PBEsol predicts that a neutral mercury vacancy (V_Hg) (site 1 of 3) in Cd3Hg3S2Se4 (P3m1, #156) (supercell size: 36 atoms) (remark: doubtful: the moment doesn't fit the electron count, so bands are partly filled on this k-mesh) has a total spin magnetic moment of the cell of 0.887 Bohr magnetons and a maximum spin magnetic moment on a single atom of 0.103 Bohr magnetons.
PBEsol gives a (001) film of CuAl5 (about 13 Å thick ({111} on the underlying cubic axes), with Mg for the outermost Al) an E_vac − EF of 3.53 eV.
r²SCAN predicts that a substitutional mercury impurity at the gallium site (Hg_Ga) in AgGaTe2 (I-42d, #122) (12.5% Hg doping) has an a-axis lattice constant of 6.328 Å, a unit cell dimension c of 12.36 Å, a mean dopant-site bond length (CN = 4) of 2.812 Å and a ΔV_atom/V_atom of 0.958 %.
PBEsol gives the (001) surface of monoclinic HfO2 (P21/c) (5.2 Å film) an electron affinity χ of 2.89 eV. As measured, HfO2 (phase not stated) has an electron affinity of 2.7 eV.